DFT results

[HSE] substitutional carbon (C_O) with additional hydrogen near the a-Al2O3/a-InGaZnO4 heterointerface, 0.1 Å from interface 2 on the amorphous InGaZnO4 side (remark: one site in one model; includes a wider rearrangement of the stack; an unsure charge correction; its depth differs with its charge; not checked against measurements): binding energy with respect to atomic H (positive = exothermic binding), q = +4 → +4 = 1.67 eV, binding energy with respect to atomic H (positive = exothermic binding), q = +2 → +2 = 2.36 eV
[ωB97M-V//r2SCAN+rVV10] acetic acid adsorbed on fluorinated monoclinic ZrO2(001), with 7.5 bridging F per nm², molecularly adsorbed at 0.93 per nm² (remark: not checked against measurements): energy of adsorption, negative when adsorption is favorable = -1.56 eV
[B2GP-PLYP-D3(BJ)//ωB97X-D3(BJ)] gas-phase dissociative ionization e⁻ + La(SMe)3 → La(SMe)2 + SMe⁺ (rearranged) + 2 e⁻ (remark: not checked against measurements): thermodynamic threshold (T = 0 K) = 11.80 eV
[r²SCAN] In2O3 in the amorphous phase, O atom (bonded to 4 In; 3.41 Å from the defect) at an O vacancy holding two H (charge 0; as two H on metals; the missing O was bonded to 3 In; nearest metals In at 2.2 Å, In at 2.3 Å, In at 2.4 Å, In at 3.2 Å and In at 3.2 Å) (remark: such values missed their lab check; a learned potential made the glass): NQCC C_Q for ¹⁷O = -3.01 MHz, η (EFG) = 0.52
[rev-vdW-DF2] *CH3N(CH)CH3 → *CH3N(CH)CH2 + *H on the Al/Ru-terminated RuAl(110) facet: transition-state C–H bond length for the bond being broken = 1.50 angstrom, rigid-slab imaginary frequency at the first-order saddle point, given as a positive number = 833 1/cm, Q_ads^TS (Bader, net) = -0.24 e, zero-point vibrational energy correction to the forward reaction barrier = -0.12 eV
[LDA] a (111) superlattice of perovskite CaTiO3 and CaHfO3, 2 and 2 cation planes in turn, stress-free, space group Pc, pseudocubic axes a ≤ b ≤ c (remark: not checked against measurements): average polar displacement of Ti along a = 0.018 angstrom, average polar displacement of Ti along b = 0.007 angstrom, site-averaged Ti polar displacement δc = 0.007 angstrom, P_ion (formal charges) = 0.4 μC cm⁻²
[r2SCAN+rVV10] tetragonal (P42/nmc) ZrO2:Y,Cl with Y at a cation-site fraction of 3.12% and Cl at an anion-site fraction of 1.56%, zero stress, one Zr31YO63Cl special quasirandom structure (SQS): effective coordination number (ECN) of Cl = 3.5, average bond length of Cl = 2.531 angstrom
[transition-state theory on PBEsol] single Sb adatom at a close-packed step of V(110) (remark: the same calculation in r2SCAN+rVV10 missed its lab check on barriers): k_hop,down per path (T = 25 °C) = 1.3e-07 s⁻¹, k_hop,down per path (T = 100 °C) = 0.00096 s⁻¹, k_hop,down per path (T = 250 °C) = 24 s⁻¹, k_hop,down per path (T = 400 °C) = 6600 s⁻¹
[HSE06 ΔSCF] amorphous ZrO2 on amorphous Al2O3, Zr atom (bonded to 6 O at 1.94 to 2.49 Å; 2.6 Å from the defect's centre; 0.5 Å into the amorphous ZrO2 from the interface) at an O vacancy (charge +2; 2.0 Å into the amorphous Al2O3 from the interface) in a stack (remark: atoms' shifts narrowly missed their lab check; one small model of the interface; includes a wider rearrangement of the stack): ΔEB(Zr 3d) relative to the same atom in the defect-free system = 0.43 eV
[HSE06-D3(BJ)//r2SCAN+rVV10] sphalerite-structure ZnS(110), one H2S for every top Zn, with one third split into SH plus H, etch step *Zn + *SH + HI(g) → *Zn-I + H2S(g) (HI turning SH into H2S), A = 1.22 nm² per surface cell (remark: not checked against measurements; includes a rearrangement after desorption): desorption energy of the gaseous reaction product = -0.46 eV
[rev-vdW-DF2] Ru(PhEt)(chd) adsorbed on Ru(0001) precovered with 7.5 CO per nm², 1.59 nm² cell, PhEt: ethylbenzene, chd: 1,3-cyclohexadiene: adsorbate net charge from Bader charge analysis = 0.38 e, Δφ on adsorption = -1.41 eV, highest-frequency harmonic mode of the adsorbate = 3111 1/cm
[r2SCAN+rVV10] bare Mo(110), surface Mo atom (bonded to 10 Mo, and to Cl of the adsorbate; level with the adsorbate-free surface's top heavy atom; one of 3 alike) beside reacted SiH3Cl (split into SiH2 (on Mo), H (on Mo) and Cl (on Mo)), coverage 0.89 per nm² (remark: other products may be lower): minimum Mo–Mo bond length = 2.67 angstrom, length of the longest molybdenum–molybdenum bond = 3.15 angstrom, surface–adsorbate Mo–Cl bond length = 2.58 angstrom